{"compound": "Lu2CdSe4", "space_group": "Fd-3m", "method": "r2SCAN+rVV10", "enthalpy of formation [eV/atom]": -1.7}
{"compound": "C3Ta4Zn2", "space_group": "P-3m1", "method": "r²SCAN", "enthalpy of formation [eV/atom]": -0.5}
{"compound": "LiPZn", "space_group": "F-43m", "method": "r2SCAN+rVV10", "enthalpy of formation [eV/atom]": -0.6}
{"compound": "AlGeLaO6Sr", "space_group": "F-43m", "method": "r²SCAN", "enthalpy of formation [eV/atom]": -3.0}
{"compound": "orthorhombic AlLuO3", "method": "HSEsol", "enthalpy of formation [eV/atom]": -3.6}
{"compound": "Nb2Ta13Tl", "space_group": "P4/nmm", "method": "r²SCAN", "enthalpy of formation [eV/atom]": 0.0}
{"compound": "MgPtGe", "space_group": "P-62m", "method": "PBEsol", "enthalpy of formation [eV/atom]": -0.6}
{"compound": "Al4Hf3Pd2Sc3", "space_group": "F-43m", "method": "r²SCAN", "enthalpy of formation [eV/atom]": -0.6}
{"compound": "Sb3Se3Te", "space_group": "I-43m", "method": "r2SCAN+rVV10", "enthalpy of formation [eV/atom]": -0.2}
{"compound": "AlGaO6Sc2", "space_group": "R3m", "method": "HSE06+D3", "enthalpy of formation [eV/atom]": -3.2}
{"compound": "Ta8Au2C7", "space_group": "P-3m1", "method": "r²SCAN", "enthalpy of formation [eV/atom]": -0.6}
{"compound": "Pd5Ge3", "space_group": "C2/c", "method": "r²SCAN", "enthalpy of formation [eV/atom]": -0.4}
{"compound": "KThCuPo3", "space_group": "Cmcm", "method": "r2SCAN+rVV10", "enthalpy of formation [eV/atom]": -0.9}
{"compound": "Al2InO6Y", "space_group": "Pmc21", "method": "r²SCAN", "enthalpy of formation [eV/atom]": -3.1}
{"compound": "B16Bi8CeFe7O48", "space_group": "P-1", "method": "r2SCAN+U", "enthalpy of formation [eV/atom]": -2.2}
{"compound": "Mg3P8PtSi4", "space_group": "P-4", "method": "r²SCAN", "enthalpy of formation [eV/atom]": -0.4}
{"compound": "AlBeLiS4Zn", "space_group": "I-4", "method": "r²SCAN", "enthalpy of formation [eV/atom]": -1.3}
{"compound": "N2SiSr", "space_group": "I-42d", "method": "r²SCAN", "enthalpy of formation [eV/atom]": -1.3}
{"compound": "Cs2Se3Th", "space_group": "P21/m", "method": "HSEsol", "enthalpy of formation [eV/atom]": -1.7}
{"compound": "Al2GeO12Sb2Si", "space_group": "Cmm2", "method": "r2SCAN+rVV10", "enthalpy of formation [eV/atom]": -2.4}
{"compound": "anti-K2NiF4-type Ca4OP2", "method": "r²SCAN", "enthalpy of formation [eV/atom]": -1.9}
{"compound": "AlCoMnPt", "space_group": "P4/nmm", "method": "r²SCAN", "enthalpy of formation [eV/atom]": -0.7}
{"compound": "OsSSe", "space_group": "Pca21", "method": "r²SCAN", "enthalpy of formation [eV/atom]": -0.4}
{"compound": "Fe7Mn2Si3", "space_group": "Cmcm", "method": "r²SCAN", "enthalpy of formation [eV/atom]": -0.2}